HSE06 hybrid DFT gives substitutional Ni on the Ir site ($\mathrm{Ni_{Ir}}$) in skutterudite IrAs$_3$ (substitution level 1/8) a calculated highest occupied to lowest unoccupied eigenvalue gap of 0.000 eV.